A Ni-on-Co substitution (NiCo) (site 6 of 7) in Rh-Co compound RhCo in No. 156 (14.3% Ni-doped) was studied in r²SCAN, where its unit-cell edge length a equals 2.631 Å, its lattice parameter c equals 29.18 Å, its mean dopant-site bond length (CN = 12) equals 2.551 Å and its per-atom volume change ΔV/V0 equals 0.055 %.
Within r²SCAN, a Mg-on-Au substitution (MgAu) in Ti-Au compound TiAu2 in No. 139 (1 out of 18) is found to have a unit-cell edge length a of 3.433 Å, a lattice parameter c of 8.632 Å, a mean dopant-site bond length (CN = 10) of 2.848 Å and a per-atom volume change ΔV/V0 of 0.499 %.